First-principles data

- Y$_4$AlS$_3$ (Cmmm, No. 65), neutral Y self-interstitial, relative to the pure elements, supercell of 32 atoms: HSE06 (remark: doubtful: it includes the strain energy of another functional's geometry) defect formation enthalpy ΔH$_f$ 4.42 eV
- Y$_4$RuNi$_3$ (P4/mmm, No. 123), neutral Ru-on-Ni antisite defect (site 1 of 2), relative to the pure elements, supercell of 32 atoms: PET-OMat-S (machine-learned potential) defect formation enthalpy ΔH$_f$ 0.09 eV
- Pd$_{12}$Sn$_3$Bi (P4/mmm, No. 123), neutral Pd-on-Sn antisite defect (site 2 of 2), relative to the pure elements, supercell of 32 atoms: TM (remark: doubtful: it includes the strain energy of another functional's geometry) defect formation enthalpy ΔH$_f$ 2.38 eV
- SrAsH (R3m, No. 160), neutral H self-interstitial, relative to the pure elements, supercell of 36 atoms: r²SCAN defect formation enthalpy ΔH$_f$ 1.34 eV
- Ti$_2$Ni$_2$Sn (P4$_2$/mnm, No. 136), neutral Sn vacancy defect, relative to the pure elements, supercell of 40 atoms: optPBE-vdW (remark: doubtful: it includes the strain energy of another functional's geometry) defect formation enthalpy ΔH$_f$ 2.79 eV
- TiWMoAl9 (Fmm2), neutral Al vacancy (next to 8 Al, 2 Mo and 2 W), 36-atom cell, from the pure elements: PET-MAD-S 1.6 (machine-learned potential) defect formation enthalpy ΔH$_f$ 1.51 eV
- Al2NP (R3m), neutral P vacancy, 52-atom cell, from the pure elements: r2SCAN+D3(BJ) defect formation enthalpy ΔH$_f$ 1.67 eV
- BaSr$_3$Zr$_4$O$_{12}$ (Pm, No. 6), neutral O vacancy defect (site 3 of 8), relative to the pure elements, supercell of 40 atoms: r2SCAN+rVV10 defect formation enthalpy ΔH$_f$ 7.14 eV
- Ru$_3$CoNi$_2$Al$_6$ (I4/mmm, No. 139), neutral Co-on-Ru antisite defect (site 2 of 2), relative to the pure elements, supercell of 24 atoms: LDA (remark: doubtful: it includes the strain energy of another functional's geometry) defect formation enthalpy ΔH$_f$ 0.26 eV
- Hf$_5$Cu$_3$ (P4/mmm, No. 123), neutral Hf-on-Cu antisite defect (13-fold site), Hf-rich environment, 32 atoms per supercell: optPBE-vdW (remark: doubtful: it includes the strain energy of another functional's geometry) defect formation enthalpy ΔH$_f$ 1.24 eV
- Pt$_5$GaP (P4/mmm, No. 123), neutral Ga-on-Pt antisite defect (11-fold site), relative to the pure elements, supercell of 28 atoms: PBEsol defect formation enthalpy ΔH$_f$ 0.64 eV
- BaHfS$_3$ (R-3c, No. 167), neutral Ba vacancy defect, relative to the pure elements, supercell of 30 atoms: LDA (remark: doubtful: it includes the strain energy of another functional's geometry) defect formation enthalpy ΔH$_f$ 7.48 eV
- CaMg$_5$P$_4$ (P-3m1, No. 164), neutral P vacancy defect (next to 3 Ca and 4 Mg), relative to the pure elements, supercell of 40 atoms: PBEsol defect formation enthalpy ΔH$_f$ 3.56 eV
- LiTlSSe (I2$_1$2$_1$2$_1$, No. 24), neutral S-on-Se antisite defect, relative to the pure elements, supercell of 32 atoms: PET-OMAD-S (machine-learned potential) defect formation enthalpy ΔH$_f$ -0.09 eV
- NbSnPtS$_6$ (P3m1, No. 156), neutral Sn self-interstitial, relative to the pure elements, supercell of 36 atoms: HSE06 (remark: doubtful: it includes the strain energy of another functional's geometry) defect formation enthalpy ΔH$_f$ 0.53 eV
- In$_6$P$_2$As$_3$Sb (P1, No. 1), neutral In vacancy defect (site 3 of 6), relative to the pure elements, supercell of 24 atoms: HSE06 defect formation enthalpy ΔH$_f$ 2.74 eV
- Sc9ZrAl2 (P4/mmm), neutral Al-on-Sc antisite (site 3 of 4), 24-atom cell, from the pure elements: SCAN+rVV10 (remark: doubtful: it includes the strain energy of another functional's geometry) defect formation enthalpy ΔH$_f$ -0.57 eV
- BaMg$_4$Ge$_3$ (P4/mmm, No. 123), neutral Ba self-interstitial, relative to the pure elements, supercell of 32 atoms: BEEF-vdW (remark: doubtful: it includes the strain energy of another functional's geometry) defect formation enthalpy ΔH$_f$ 2.46 eV
- MgCd$_5$S$_6$ (P3m1, No. 156), neutral Cd-on-Mg antisite defect, relative to the pure elements, supercell of 48 atoms: SevenNet-l3i5 (machine-learned potential) defect formation enthalpy ΔH$_f$ 1.52 eV
- Hf5Sb3 (Fmmm), neutral Sb vacancy (10-fold site), 32-atom cell, Hf-rich: PET-OMAD-S (machine-learned potential) defect formation enthalpy ΔH$_f$ 2.77 eV
- TiCu$_7$Al$_5$ (C2, No. 5), neutral Al vacancy defect (next to 5 Al, 8 Cu and 1 Ti), relative to the pure elements, supercell of 26 atoms: PBEsol defect formation enthalpy ΔH$_f$ 2.36 eV
- BaSrAgSb (F-43m, No. 216), neutral Ag-on-Sr antisite defect, relative to the pure elements, supercell of 32 atoms: r2SCAN+D3(BJ)-ATM defect formation enthalpy ΔH$_f$ 2.52 eV
- CoAl5 (P3m1), neutral Al vacancy (site 2 of 10), 48-atom cell, Co-rich: SevenNet-l3i5 (machine-learned potential) defect formation enthalpy ΔH$_f$ 1.72 eV
- W2VReS8 (Pmm2), neutral W vacancy (site 2 of 2), 24-atom cell, from the pure elements: r2SCAN+D3(BJ) defect formation enthalpy ΔH$_f$ 6.65 eV